First-principles data

the reaction Zr(CH2)* → Zr* + CH2* on Al-terminated D023-ZrAl3(110); rev-vdW-DF2; Zr-C separation at the saddle point for the dissociating bond 3.81 angstrom; imaginary frequency of the transition state (magnitude, rigid slab) 99 1/cm; net QTAIM charge on the adsorbate in the transition state -0.83 e; ZPVE correction to the forward barrier height -0.01 eV